First-principles data

HSE06 run on FeMoTi3V3 (R-3, #148) finished: cell volume per atom = 14.3 Å^3/atom